Ta$_2$Sb$_2$S$_7$ (Imm2); r2SCAN+rVV10; vib. free energy (50 K): 40 meV per atom; vib. free energy (100 K): 37 meV per atom; vib. free energy (200 K): 20 meV per atom; vib. free energy (298 K): -5 meV per atom; vib. free energy (600 K): -126 meV per atom; vib. free energy (1000 K): -344 meV per atom